## rhombohedral bismuth manganese fluoride (BiMnF6) in R-3, No. 148, on the lattice of BiRuF6
PBEsol results
density of states within about 0.2 eV of the Fermi energy: 0.412 states/eV per atom
spin polarization ratio near the Fermi energy: 100 %
max. atomic spin moment m_s: 3.656 μB

## hexagonal lanthanum pentanickel in P6/mmm, No. 191, on the lattice of PuNi5
BEEF-vdW results
density of states within about 0.2 eV of the Fermi energy: 0.926 states/eV per atom
spin polarization ratio near the Fermi energy: -36.59 %
max. atomic spin moment m_s: 0.340 μB

## trigonal Pt3 S3 Se1 Te2 in P3m1, No. 156
vdW-DF3-opt2 results
density of states within about 0.2 eV of the Fermi energy: 0.288 states/eV per atom

## tetragonal C2 Cr1 N3 Zr4 in I4mm, No. 107
HSE06 results
remark: not the ground state
density of states within about 0.2 eV of the Fermi energy: 0.185 states/eV per atom
spin polarization ratio near the Fermi energy: -0.84 %
max. atomic spin moment m_s: 2.640 μB